{"compound": "Ge diffusion along the Σ5 (310)[001] symmetric tilt grain boundary in fcc Rh", "method": "RPBE", "remark": "the same calculation in r2SCAN missed its lab check", "ΔE_sub of Ge relative to the most stable Ge state there [eV]": 0.00, "relative stability of the Ge_Rh–V_Rh pair (energy above the most stable Ge state there) [eV]": 1.04, "relative energy of the Ge interstitial or interstitialcy, referenced to the most stable Ge state there [eV]": 0.41}